Computed values

Q: What does r2SCAN+rVV10 give for the reaction OH* + HexSH → C6H13S* + H2O (HexSH = hexanethiol) on amorphous SiO2 with 4.1 OH per nm² (1.45 nm² cell) (remark: one patch of a glass that a learned potential made; the slab has a lower form)?
A: The Si–S bond length of the newly formed bond in the product is 2.09 Å.